First-principles data

modified-fluorite RuO$_2$; PBEsol; density of states within about 0.4 eV of the Fermi level 0.492 states/eV per atom
Si5C4Ge [Cm], neutral C vacancy (site 4 of 4), 30-atom cell; r2SCAN; density of states within about 0.4 eV of the Fermi level 0.042 states/eV per atom
strontium hafnium tantalum oxide Sr$_3$HfTa$_2$O$_9$ [Cmmm]; PBEsol; density of states within about 0.4 eV of the Fermi level 0.178 states/eV per atom
hafnium tantalum niobium nitride Hf$_2$TaNbN$_4$ [P3m1]; PBE; density of states within about 0.4 eV of the Fermi level 0.272 states/eV per atom
niobium molybdenum titanium nitride NbMo$_2$TiN$_4$ [P2/m]; PBEsol; density of states within about 0.4 eV of the Fermi level 0.323 states/eV per atom
Ag5HgSn2 [Pm], In substituting for Sn (site 1 of 2), 1 in 8; LDA; density of states within about 0.4 eV of the Fermi level 0.262 states/eV per atom
Heusler LiPd$_2$Ge [Fm-3m]; PBEsol; density of states within about 0.4 eV of the Fermi level 0.462 states/eV per atom
Ru2Al3 [I4/mmm], In substituting for Al (next to 9 Al and 5 Ru), 1 in 27; r2SCAN+D3(BJ); density of states within about 0.4 eV of the Fermi level 0.282 states/eV per atom
Ti2SiGe [Pmmm], Ga substituting for Ge, under -1.2% of biaxial strain in the (100) plane (on the ordered crystal's own axes), 1 in 8; PBE; density of states within about 0.4 eV of the Fermi level 0.662 states/eV per atom
Pd$_2$SbHg [Fm-3m]; PBEsol; density of states within about 0.4 eV of the Fermi level 0.342 states/eV per atom
Ti12Al3InN4 [Im-3m]; PBE; density of states within about 0.4 eV of the Fermi level 0.976 states/eV per atom
CoNi2Si6 [P-3m1], Cu substituting for Co, 1 in 4; LDA (remark: doubtful); density of states within about 0.4 eV of the Fermi level 0.266 states/eV per atom
cobalt platinum nickel silicide CoPt$_2$NiSi$_4$ [Pm], Co$_{Pt}^{0}$ center (next to 2 Co, 2 Pt and 6 Si), 32-atom cell; AM05; density of states within about 0.4 eV of the Fermi level 0.284 states/eV per atom
hexagonal Laves phase HfAl$_2$; PBE; density of states within about 0.4 eV of the Fermi level 0.360 states/eV per atom
cobalt nickel silicide Co$_2$NiSi$_6$ [P-3m1], Li$_{Ni}$ center, 1 in 4; PBE (remark: doubtful); density of states within about 0.4 eV of the Fermi level 0.233 states/eV per atom
TiWGe$_2$Si$_2$ [F222], vanadium atom occupying a Ti lattice site, 25% V; r2SCAN; density of states within about 0.4 eV of the Fermi level 0.375 states/eV per atom
Au-Cu-Sn compound AuCuSn$_2$ [P3m1], Bi$_{Sn}$ center (site 2 of 6), 5.56% Bi; PBEsol; density of states within about 0.4 eV of the Fermi level 0.333 states/eV per atom
Ti-Au compound TiAu$_2$ [I4/mmm]; r2SCAN+rVV10; density of states within about 0.4 eV of the Fermi level 0.511 states/eV per atom; spin polarisation near the Fermi level 43.37 %; largest spin moment on one atom 0.442 μB
Co-Ni-Cu compound Co$_3$Ni$_4$Cu [P3m1], Pd$_{Ni}$ center (site 4 of 4), 25% Pd; PBEsol; density of states within about 0.4 eV of the Fermi level 1.125 states/eV per atom; spin polarisation near the Fermi level -65.86 %; net spin moment of the cell 7.221 μB; largest spin moment on one atom 1.775 μB
HfNbCN [R3m], B substituting for N, 1 in 7; LDA; density of states within about 0.4 eV of the Fermi level 0.299 states/eV per atom
B2 CoAl [Pm-3m]; r2SCAN; density of states within about 0.4 eV of the Fermi level 0.377 states/eV per atom
tungsten molybdenum nitride W$_2$MoN$_3$ [Amm2], P$_{N}$ center (next to 4 Mo and 2 W), under +1% of biaxial strain in the (001) plane ({10-10} on the underlying hexagonal axes), 16.7% P; PBEsol; density of states within about 0.4 eV of the Fermi level 0.507 states/eV per atom
TaWSe4, sheet; r2SCAN; density of states within about 0.4 eV of the Fermi level 0.424 states/eV per atom
zirconium titanium niobium nitride Zr$_3$Ti$_4$NbN$_8$ [Pm], S$_{N}$ center (site 3 of 8), 6.25% S; PBEsol; density of states within about 0.4 eV of the Fermi level 0.390 states/eV per atom